Simulation summary

revTPSS predicts that the (1 0 0) facet of Rb₂AuCuTe₂ (C2/m, monoclinic) (8.0 Å thick layer) (remark: doubtful: it includes the strain energy of another functional's geometry) has a surface energy of 0.05 J/m2.
r2SCAN gives the (100) surface of CaAl4 (I4/mmm) (6.4 Å film) a work function of 4.15 eV.
PBEsol gives the (101̄1) facet of Pt₂AuSn₄ (R3̄m, rhombohedral) (11.3 Å thick layer) a work function of 4.37 eV.
HSEsol predicts that Mg2MoPd9 (P4/mmm) has a density of states within about 0.4 eV of the Fermi level of 0.458 states/eV per atom.
r2SCAN gives a Cu substitutional on Fe (next to 3 Fe and 5 Si) in Fe₁₁Si₅ (Pm3̄m, cubic) (1 out of 22) a lattice constant a of 5.545 Å, a mean distance from the doped site to its 8 nearest neighbours of 2.462 Å and a change in volume per atom of 0.514 %.
LDA predicts that a neutral vacant O site in SrMnTeO₆ (P312, trigonal) (27 atoms/cell) has a net spin moment of the cell of 8.998 μB and a largest spin moment on one atom of 2.719 μB.
HSE06 gives RuSnSe (P2₁/c, monoclinic) (remark: doubtful: it includes the strain energy of another functional's geometry) a formation energy of -0.30 eV/atom.
HSE06 predicts that neutral Sc on the Ir site in Sc₃Ir₂NiSn₃ (P31m, trigonal) (relative to the pure elements, supercell of 27 atoms) (remark: doubtful: it includes the strain energy of another functional's geometry) has a formation energy of 2.51 eV.
DD-r2SCANH predicts that Sc₃In₂Al₃N₈ (P2/m, monoclinic) has a calculated widest gap near the Fermi level of 2.891 eV and a calculated gap between filled and empty levels of 2.891 eV.
r2SCAN gives a neutral vacant H site in Rb₃PoH (R3̄m, rhombohedral) (35 atoms/cell) a mean outward shift of the defect site's first shell of neighbours of 0.065 Å and a largest shift of a host atom of 0.065 Å.
r2SCAN predicts that the (0 1 0) facet of LiAg₃Ru₂O₆ (C2/m, monoclinic) (13.3 Å thick layer) has a mean distance to the nearest neighbour of 1.981 Å, a distance between the film's outermost nuclei of 13.29 Å and a shortest distance between two atoms of 1.770 Å.
BEEF-vdW predicts that Mg4Cd4S2AsTe5 (C2) (far pair) (remark: doubtful: the moment doesn't fit the electron count, so bands are partly filled on this k-mesh) has a calculated widest gap near the Fermi level of 0.996 eV and a calculated gap between filled and empty levels of 0.000 eV.
PBEsol predicts that the (101̄1) facet of V₇W₆ (R3̄m, rhombohedral) (12.6 Å thick layer) has a work function of 4.35 eV.
PBEsol predicts that Mn substituting for Co in Ti3NbRu3Co (Amm2) (1 in 4) has a substitution energy of -0.32 eV.
PET-OMat-S (machine-learned potential) gives the (1 0 1) facet of Hf₄CuGa (P4/mcc, tetragonal) (6.1 Å thick layer) a surface energy of 1.70 J/m2.
r2SCAN predicts that the (101̄0) facet of LaIr (P6₃/mmc, hexagonal) (11.5 Å thick layer) has a work function of 2.03 eV.
SCAN+rVV10 predicts that Zr substituting for Nb (site 2 of 2) in Ti3Nb2Al2C3 (R3m) (25% Zr) has a density of states within about 0.4 eV of the Fermi level of 0.333 states/eV per atom.
PBEsol predicts that the (1 0 0) facet of Co₃Pt₄Ni (I4/mmm, tetragonal) (5.7 Å thick layer) has a density of states within about 0.2 eV of the Fermi level of 1.597 states/eV per atom, a spin polarisation near the Fermi level of -56.19 % and a largest spin moment on one atom of 2.104 μB.
HSE06 gives neutral P on the Ga site (site 7 of 8) in Ga₈P₅Sb₃ (Pm, monoclinic) (relative to the pure elements, supercell of 32 atoms) (remark: doubtful: it includes the strain energy of another functional's geometry) a formation energy of 1.99 eV.
PBEsol gives Ba₃Ga₂ (C2/c, monoclinic) a bulk modulus of 23 GPa.
r2SCAN predicts that a Hg substitutional on Al (site 2 of 2) in D022 niobium trialuminide (1 out of 27) has a density of states within about 0.4 eV of the Fermi level of 0.209 states/eV per atom.
HSE03 gives samarium oxybromide (P4/nmm, tetragonal) a net magnetic moment of 1.67 μB/atom.
r2SCAN+SOC predicts that the (0 1 0) facet of Ta₃W₂Mo (Cmmm, orthorhombic) (13.6 Å thick layer) has a calculated band gap of 0.00 eV.
PBEsol predicts that AuBiO₂ (P2₁/m, monoclinic) has a formation energy of -0.77 eV/atom.